Simulation summary

## ordered Hf0.5Ti0.5Ge (space group #65), +2.25% biaxial strain in the (100) plane
DFT-PBEsol results
theoretical E_g: 0.00 eV

## GeSb2Se2Te2, 2D sheet
DFT (LDA) results
remark: doubtful
ionization energy: 6.09 eV

## TlBPAs (space group #160), -1% biaxial strain in the (11-20) plane
DFT-PBEsol results
lattice parameter along the a axis: 3.727 Å
c lattice constant: 19.27 Å
density ρ: 6.830 g cm⁻³
avg. NN distance r_NN: 2.136 Å
shortest center-to-vertex distance in the As coordination polyhedron: 2.225 Å
maximum distance from As to its first-shell neighbors: 2.261 Å

## Hg2SSe (space group P3m1), +3% biaxial strain in the (0001) plane
DFT-PBEsol results
volume: 28.2 Å^3/atom

## ordered Hf0.25Ti0.75O2 (space group #12), +2% biaxial strain in the (100) plane, other dimensions held
DFT-PBEsol results
remark: doubtful
CBM effective mass: 0.94 m0

## Rb2KVF6 (space group #225)
LAK results
magnetic moment per atom: 0.20 μB/atom

## LiFe2ZnAs2 (space group P4mm), +2% uniaxial strain along [001]
MACE-MPA-0 (machine-learned potential) results
remark: without LO-TO splitting
highest optical phonon frequency at Γ: 364 cm⁻¹

## W3MoSe4Te4 (space group #25), -3% uniaxial strain along [001], other dimensions held
DFT-HSE06 results
theoretical E_g: 1.10 eV

## MnB4 (space group #71), spins alternating (001) planes
DFT-PBE results
remark: doubtful: it includes the strain energy of another functional's geometry
ΔE vs. FM start: -9.24 meV per Mn atom

## Mn2Co2N (space group Cmmm)
DFT-PBE results
DOS near E_F (about ±0.2 eV): 0.697 states/eV per atom
spin polarization P close to the Fermi level: 38.23 %
largest local magnetic moment (spin contribution): 2.399 Bohr magnetons

## TaWMo2C4 (space group #187)
DFT-PBEsol results
lattice parameter along the a axis: 3.602 Å
c lattice constant: 8.586 Å
density ρ: 10.41 g cm⁻³
avg. NN distance r_NN: 2.080 Å
shortest center-to-vertex distance in the Mo coordination polyhedron: 2.080 Å
maximum distance from Mo to its first-shell neighbors: 2.167 Å

## Li4NiZnSi2 (space group #164)
DFT-PBE results
largest local magnetic moment (spin contribution): 0.000 Bohr magnetons